Computed values

wurtz-stannite SnCdLi2S4
functional: HSE06@PBE
theoretical widest DOS gap near the Fermi level E_F: 2.877 eV
theoretical E_gap (HOMO-LUMO): 2.877 eV
experimental value: optical gap 3.26 eV (diffuse-reflectance spectroscopy)

InAlN2 (space group P3m1), neutral Al vacancy, 36-atom cell, from the pure elements
functional: WC
remark: doubtful: it includes the strain energy of another functional's geometry
ΔE_f: 8.55 eV

SnSiO4 (space group Pmn2_1, #31), (100) face, 5.9 Å thin film
functional: DFT-PBEsol
⟨d_NN⟩: 1.769 angstrom
film thickness t from the outermost nuclear positions: 5.979 angstrom
shortest nearest-neighbor distance: 1.639 angstrom

SnMg2S3 (space group Immm, #71), (010) face, 8.2 Å thin film
functional: DFT-r2SCAN
conduction band minimum below the vacuum level: 3.23 eV